Simulation summary

According to optB86b-vdW, Nb2VPt (space group P42/mmc) (no spin) (remark: doubtful: it includes the strain energy of another functional's geometry) has a total energy referenced to the ferromagnetically initialised calculation of 0.91 meV per V atom.